Formula & Symmetry & Case & Method & Remark & Charge transition level ε(+1/-1) at the dislocation core, relative to the bulk VBM [eV] \\
\hline
SiC & F-43m & interstitial Al at the C core of the 90° Shockley partial, Burgers vector 1/6⟨112⟩, line along ⟨110⟩, glide plane (111), core structure: glide set, with the double-period reconstruction, one defect per 12.3 Å of line & r2SCAN & not checked against measurements & 1.56 \\
GaAs & F$\bar{4}$3m & O substituting for As at the As-core Lomer edge dislocation, Burgers vector 1/2⟨110⟩, line along ⟨110⟩, glide plane (001), core structure: 5/7 ring, one defect per 16.0 Å of line & HSE06 on r²SCAN geometries & not checked against measurements; includes the potential of a charged line, which depends on the cell; the crystal between the cell's cores is strongly sheared & 0.66 \\